Compound  Symmetry  Case  Theory  Remark  Result
copper (Cu)  Fm-3m  ordered alloy with Se substituting for 1 of 16 Cu atoms, neutral Cu15Se cell with Im-3m symmetry, [110] tension, lateral contraction and shears free to relax  r2SCAN  -  volumetric strain at a tensile strain of 1% 0.2 %; volumetric strain at a tensile strain of 2.5% 0.6 %; volumetric strain at a tensile strain of 5% 1.1 %; volumetric strain at a tensile strain of 6.2% 1.3 %; volumetric strain at a tensile strain of 7.5% 1.4 %; volumetric strain at a tensile strain of 8.2% 1.4 %
wolfram (W)  Im-3m  ordered alloy with As substituting for 1 of 16 W atoms, neutral W15As supercell, space group Pm-3m, uniaxial tension along [100], transverse stresses relaxed  r2SCAN  -  volumetric strain at a tensile strain of 1% 0.4 %; volumetric strain at a tensile strain of 2.5% 0.9 %; volumetric strain at a tensile strain of 5% 1.8 %; volumetric strain at a tensile strain of 7.5% 2.6 %; volumetric strain at a tensile strain of 10% 3.3 %; volumetric strain at a tensile strain of 12.5% 3.9 %
molybdenum (Mo)  Im-3m  ordered alloy with Pt substituting for 1 of 16 Mo atoms, neutral Mo15Pt supercell, space group Pm-3m, uniaxial tension along [100], transverse stresses relaxed  r2SCAN  -  volumetric strain at a tensile strain of 12.5% 3.9 %; volumetric strain at a tensile strain of 15% 4.0 %
strontium difluoride (SrF2)  Fm-3m  fluorite phase, (001)[100] shear deformation with the remaining strain components free to relax  r2SCAN  past the first instability in r2SCAN  ΔV/V_0 at shear strain γ = 28% 2.1 %; ΔV/V_0 at shear strain γ = 31.5% 2.7 %; ΔV/V_0 at shear strain γ = 35% 3.3 %; ΔV/V_0 at shear strain γ = 38.5% 4.0 %; ΔV/V_0 at shear strain γ = 42% 4.7 %; ΔV/V_0 at shear strain γ = 45.5% 5.4 %